Task: estimate the HISS result for the (110) surface of InNbO4 in C2/m (11.1 Å film) (remark: doubtful: it includes the strain energy of another functional's geometry).
Answer: γ$_{surf}$ 0.78 J m-2

Task: estimate the HISS result for the (001) surface plane of CmAs in Fm$\bar{3}$m (5.8 Å slab) (remark: doubtful: it includes the strain energy of another functional's geometry).
Answer: γ$_{surf}$ 0.65 J m-2